First-principles data

Within r2SCAN meta-GGA, tetragonal Co₃CuSe₄ (space group I4̄2m) is found to have a density of 5.61 g/cm3, an energy relative to the most stable decomposition products of 49 meV/atom, an energy of cohesion of 3.79 eV/atom and a DOS at the Fermi level of 0.43 per eV per atom. (C3N3Cl3)(CCl4) (space group P3) was studied in r2SCAN+D4, where its density equals 1.42 g/cm3 and its energy relative to the most stable decomposition products equals 100 meV/atom. monoclinic SnTl₄Se₂S₂ (space group Cc) was studied in r2SCAN+rVV10, where its density equals 7.22 g/cm3, its energy relative to the most stable decomposition products equals 15 meV/atom and its energy of cohesion equals 3.19 eV/atom. Pb3Tm4O9 (space group R3) was studied in r2SCAN meta-GGA, where its density equals 9.57 g/cm3. Within r2SCAN meta-GGA, orthorhombic PdNi₄LaAs₃ (space group Cmcm) is found to have a density of 8.33 g/cm3, an energy relative to the most stable decomposition products of 44 meV/atom, an energy of cohesion of 4.53 eV/atom and a DOS at the Fermi level of 0.68 per eV per atom. In experiments on FeVO4·H2O (P-1), the density is 3.28 g/cm³ (schubnelite). triclinic FeVO₄·H₂O (space group P1̄) was studied in r2SCAN+U, where its density equals 3.28 g/cm3 and its energy relative to the most stable decomposition products equals -12 meV/atom. Within GGA-PBE, AlTmO₃ perovskite is found to have a density of 7.94 g/cm3 and an energy relative to the most stable decomposition products of 19 meV/atom. Within r2SCAN meta-GGA, tetragonal ZrNaRbF₆ (space group P4/nmm) is found to have a density of 3.25 g/cm3, an energy relative to the most stable decomposition products of 15 meV/atom and an energy of cohesion of 5.07 eV/atom. cubic Pt₃Mn₄Sb₄ (space group P4̄3m) was studied in GGA-PBE, where its density equals 9.46 g/cm3, its energy relative to the most stable decomposition products equals 137 meV/atom, its energy of cohesion equals 4.11 eV/atom and its DOS at the Fermi level equals 0.39 per eV per atom. BaAl2S4 (space group Ama2) was studied in r2SCAN+rVV10, where its density equals 3.01 g/cm3, its energy relative to the most stable decomposition products equals 13 meV/atom and its energy of cohesion equals 4.87 eV/atom. Within r2SCAN meta-GGA, tetragonal ordered Rb₁.₅Li₀.₅O (space group P4₂/mnm) is found to have a density of 3.49 g/cm3, an energy relative to the most stable decomposition products of 52 meV/atom and an energy of cohesion of 2.82 eV/atom. Within r2SCAN+rVV10, hexagonal CuGe (space group P6₃/mmc) is found to have a density of 7.50 g/cm3, an energy relative to the most stable decomposition products of 106 meV/atom, an energy of cohesion of 3.99 eV/atom and a DOS at the Fermi level of 0.32 per eV per atom. trigonal PbCs₂F₆ (space group P3̄m1) was studied in GGA-PBE, where its density equals 5.02 g/cm3, its energy relative to the most stable decomposition products equals -86 meV/atom and its energy of cohesion equals 3.69 eV/atom. Within r2SCAN meta-GGA, monoclinic MoFeLiO₄Cl (space group P2₁/m) is found to have a density of 3.55 g/cm3, an energy relative to the most stable decomposition products of 20 meV/atom and an energy of cohesion of 5.01 eV/atom. When CoF3 (phase not stated) is measured, the density is 3.88 g/cm³ (hexagonal crystals). Within r2SCAN+U, CoF3 (space group Ccce) is found to have a density of 3.83 g/cm3 and an energy relative to the most stable decomposition products of 5 meV/atom. Within r2SCAN meta-GGA, cubic CsSbXeCl₆ (space group F4̄3m) is found to have a density of 2.43 g/cm3, an energy relative to the most stable decomposition products of 84 meV/atom and an energy of cohesion of 2.32 eV/atom. Y2MgPd2 (space group P4/mbm) was studied in r2SCAN meta-GGA, where its density equals 6.19 g/cm3, its energy relative to the most stable decomposition products equals 2 meV/atom, its energy of cohesion equals 4.41 eV/atom and its DOS at the Fermi level equals 0.70 per eV per atom. Within GGA-PBE, LiSrAs (space group Pnma) is found to have a density of 4.00 g/cm3, an energy relative to the most stable decomposition products of -62 meV/atom and an energy of cohesion of 3.10 eV/atom. Within r2SCAN meta-GGA, tetragonal Mn₂MgLiS₄ (space group I4̄) is found to have a density of 2.63 g/cm3, an energy of cohesion of 3.88 eV/atom and a DOS at the Fermi level of 0.495 per eV per atom. Within r2SCAN meta-GGA, hexagonal Zr₅SiSb₃ (space group P6₃/mcm) is found to have a density of 7.47 g/cm3, an energy relative to the most stable decomposition products of -32 meV/atom, an energy of cohesion of 5.42 eV/atom and a DOS at the Fermi level of 0.42 per eV per atom. Within r2SCAN+rVV10, monoclinic BaP₃ (space group C2/m) is found to have a density of 3.95 g/cm3, an energy relative to the most stable decomposition products of 31 meV/atom and an energy of cohesion of 4.03 eV/atom. tetragonal CoBaSe₂ (space group P4/nmm) was studied in r2SCAN meta-GGA, where its density equals 5.76 g/cm3 and its energy of cohesion equals 4.23 eV/atom. Within GGA-PBE, orthorhombic Pb₃Cd₃La₂ (space group Pmmm) is found to have a density of 8.99 g/cm3, an energy relative to the most stable decomposition products of -15 meV/atom, an energy of cohesion of 2.85 eV/atom and a DOS at the Fermi level of 0.54 per eV per atom. Within r2SCAN+rVV10, LiCu2TaTe4 (space group P-42m) is found to have a density of 6.37 g/cm3, an energy relative to the most stable decomposition products of 53 meV/atom and an energy of cohesion of 3.95 eV/atom.